DFT results

When the (110) surface of Mg2RhAu (P4/mmm) (11.4 Å film) is calculated with PBEsol, the WF is 4.40 eV.